DFT results

We ran PBE on a diamond-cubic germanium(1 1 0) slab (18.3 Å film, hydrogen-capped) and found that its surface formation energy with respect to the bulk and H<sub>2</sub> molecules is 0.332 J/m².
We ran PBEsol on the (110) surface of zinc-blende SiGe (F-43m) (5.9 Å film, hydrogen-capped) and found that its surface formation energy with respect to the bulk and H<sub>2</sub> molecules is 0.259 J/m².
We ran PBEsol on the (001) surface of diamond cubic Si (Fd-3m) (16.3 Å film, hydrogen-capped) and found that its surface formation energy with respect to the bulk and H<sub>2</sub> molecules is 0.492 J/m².
We ran PBEsol on a 2H-silicon carbide(11-20) slab (9.2 Å film, hydrogen-capped) and found that its surface formation energy with respect to the bulk and H<sub>2</sub> molecules is 0.015 J/m².